- amorphous As20Ge10Te48S22: r²SCAN with HSE06's shift (remark: a learned potential made the glass) optical constant n at 1550 nm 3.727